the Ca (001)–W₂C (111) interface was studied in r²SCAN+rVV10, where its ideal work of separation (W_sep) equals 2.37 J/m^2, its work of adhesion (lesser of the work of separation and twice the metal surface energy) equals 1.10 J/m^2, its contact angle equals 0 deg and its interfacial distance equals 1.65 Å. a hexagonal Cr₂AlC (0001)/C49 ZrSi₂ (021) stack was studied in r²SCAN+rVV10, where its separation work equals 4.45 J/m^2, its shortest interatomic distance across the interface equals 2.24 Å and its contact potential across the interface equals -0.12 eV. Within r²SCAN+rVV10, P-4m2 AlGaAs2(100) [zincblende (110)] on I-42d ZnSnAs2(110) is found to have a separation work of 1.75 J/m^2, a shortest interatomic distance across the interface of 2.45 Å and an interface dipole Δ of -0.04 eV. Within r²SCAN+rVV10, a chalcopyrite AgAlTe₂ (103)/rhombohedral MoS₂ (0001) stack is found to have a separation work of 0.23 J/m^2, a shortest interatomic distance across the interface of 2.65 Å and an interface dipole Δ of 0.21 eV. Within r²SCAN+rVV10, Pnnm Pd2B(010) on Pnma GeSe(100) (remark: this method failed a lab check: work of separation) is found to have a separation work of 1.27 J/m^2. an orthorhombic AgCuS (010)/cubic Si (110) stack was studied in r²SCAN+rVV10, where its separation work equals 1.91 J/m^2, its shortest interatomic distance across the interface equals 2.14 Å and its interface dipole Δ equals 0.26 eV. Within r²SCAN+rVV10, double-layer TaOsTe₄ (remark: this method failed a lab check: work of separation) is found to have an interfacial work of separation of 0.361 J/m^2. a cubic TiIr₃ (110)/orthorhombic Ca₂SnO₄ (101) stack was studied in r²SCAN+rVV10 (remark: this method failed a lab check: work of separation), where its separation work equals 2.07 J/m^2. Within r²SCAN+rVV10, the Al (111)–4H-structured SiC (112̄0) interface (remark: this method failed its lab check) is found to have an ideal work of separation (W_sep) of 2.55 J/m^2, a work of adhesion (lesser of the work of separation and twice the metal surface energy) of 2.06 J/m^2 and a contact angle of 0 deg. Experimentally, Al on SiC has a work of adhesion of 1.45 J/m² (1373 K, liquid metal). Cr(110) on C-ended MoC(0001) (tungsten carbide structure) was studied in r²SCAN+rVV10, where its ideal work of separation (W_sep) equals 7.35 J/m^2, its work of adhesion (lesser of the work of separation and twice the metal surface energy) equals 6.27 J/m^2, its contact angle equals 0 deg and its interfacial distance equals 1.26 Å. the Pb (001)–C-terminated W₂C (110) interface was studied in r²SCAN+rVV10, where its ideal work of separation (W_sep) equals 1.38 J/m^2, its contact angle equals 0 deg and its interfacial distance equals 2.23 Å. Within r²SCAN+rVV10, P4/nmm LaCuOS(001) on F-43m DyNiSb(100) is found to have a separation work of 1.92 J/m^2, a shortest interatomic distance across the interface of 2.20 Å and an interface dipole Δ of 0.18 eV. Within r²SCAN+rVV10, the RuAl (110)–V-terminated V₂AlC (0001) interface (remark: this method failed its lab check) is found to have an ideal work of separation (W_sep) of 5.27 J/m^2, a work of adhesion (lesser of the work of separation and twice the metal surface energy) of 5.27 J/m^2 and a contact angle of 18 deg. a tetragonal Ba₄As₂O (001)/SiC (110) [F4̄3m] stack was studied in r²SCAN+rVV10, where its separation work equals 1.10 J/m^2, its shortest interatomic distance across the interface equals 2.45 Å and its interface dipole Δ equals -2.44 eV. a trigonal Ni₂In₃ (101̄0)/cubic AlAs (110) stack was studied in r²SCAN+rVV10 (remark: this method failed a lab check: work of separation), where its separation work equals 1.40 J/m^2. Within r²SCAN+rVV10, R3m InGaZnO4(11-20) on Ibam SiSe2(110) is found to have a separation work of 0.31 J/m^2, a shortest interatomic distance across the interface of 2.90 Å and an interface dipole Δ of 0.47 eV. Within r²SCAN+rVV10, a cubic MgAl₂O₄ (110)/cubic InP (110) stack is found to have a separation work of 1.11 J/m^2, a shortest interatomic distance across the interface of 2.16 Å and an interface dipole Δ of -0.39 eV. Ni(111) on PbO(001) (litharge structure) was studied in r²SCAN+rVV10 (remark: this method failed a lab check: a work of adhesion's change between two substrates), where its ideal work of separation (W_sep) equals 0.97 J/m^2, its work of adhesion (lesser of the work of separation and twice the metal surface energy) equals 0.97 J/m^2 and its contact angle equals 127 deg. Within r²SCAN+rVV10, the Rh (001)–WO₂ (111) interface (remark: this method failed its lab check) is found to have an ideal work of separation (W_sep) of 2.70 J/m^2, a work of adhesion (lesser of the work of separation and twice the metal surface energy) of 2.70 J/m^2 and a contact angle of 97 deg. Pmmn CuTe(001) on P4mm PbTiO3(100) was studied in r²SCAN+rVV10 (remark: this method failed a lab check: work of separation), where its separation work equals 0.41 J/m^2. Within r²SCAN+rVV10, the NiAl (110)–Ti-terminated Ti₅Si₃ (101̄1) interface is found to have an ideal work of separation (W_sep) of 3.33 J/m^2, a work of adhesion (lesser of the work of separation and twice the metal surface energy) of 3.33 J/m^2, a contact angle of 48 deg and an interfacial distance of 1.48 Å. a rhombohedral Sb₂Te₃ (0001)/pyrochlore La₂Zr₂O₇ (110) stack was studied in r²SCAN+rVV10, where its separation work equals 0.26 J/m^2, its shortest interatomic distance across the interface equals 3.21 Å and its interface dipole Δ equals -0.02 eV. Within r²SCAN+rVV10, an orthorhombic AlInN₂ (100) [wurtzite (11-20)]/cubic Li₂Te (111) stack is found to have a separation work of 1.20 J/m^2, a shortest interatomic distance across the interface of 1.89 Å and an interface dipole Δ of 1.12 eV. Within r²SCAN+rVV10, a monoclinic Bi₂Se₃O₁₀ (100)/tetragonal HfO₂ (100) stack is found to have a separation work of 0.99 J/m^2, a shortest interatomic distance across the interface of 1.79 Å and an interface dipole Δ of 1.97 eV. Within r²SCAN+rVV10, Pnma Pt3Ge2(100) on Pm-3m YZn(110) is found to have a separation work of 3.61 J/m^2, a shortest interatomic distance across the interface of 2.48 Å and a contact potential across the interface of 1.30 eV. a cubic HoTl (111)/orthorhombic Ag₂GeO₃ (010) stack was studied in r²SCAN+rVV10 (remark: this method failed a lab check: work of separation), where its separation work equals 4.34 J/m^2. Within r²SCAN+rVV10, P-3m1 SnSe2(0001) on Fm-3m PbTe(100) is found to have a separation work of 0.35 J/m^2, a shortest interatomic distance across the interface of 3.48 Å and an interface dipole Δ of 0.58 eV. Within r²SCAN+rVV10, a β-Mg₂V₂O₇ (001)/β-Lu₂Si₂O₇ (110) stack is found to have a separation work of 2.26 J/m^2, a shortest interatomic distance across the interface of 2.08 Å and an interface dipole Δ of 0.12 eV. I4/mcm Co2B(101) on P4/mmm MnAl(001) was studied in r²SCAN+rVV10, where its separation work equals 4.15 J/m^2, its shortest interatomic distance across the interface equals 2.16 Å and its contact potential across the interface equals 0.74 eV. the Ca (001)–LaOBr (001) interface was studied in r²SCAN+rVV10 (remark: this method failed a lab check: a work of adhesion's change between two substrates), where its ideal work of separation (W_sep) equals 0.29 J/m^2, its work of adhesion (lesser of the work of separation and twice the metal surface energy) equals 0.29 J/m^2 and its contact angle equals 118 deg. an orthorhombic PdF₄ (110)/tetragonal TlInSe₂ (110) stack was studied in r²SCAN+rVV10, where its separation work equals 1.34 J/m^2, its shortest interatomic distance across the interface equals 2.21 Å and its interface dipole Δ equals 3.91 eV. Mg(0001) on Al-ended Ti2AlN(0001) (211 MAX structure) was studied in r²SCAN+rVV10, where its ideal work of separation (W_sep) equals 1.73 J/m^2, its work of adhesion (lesser of the work of separation and twice the metal surface energy) equals 1.33 J/m^2, its contact angle equals 0 deg and its interfacial distance equals 2.46 Å.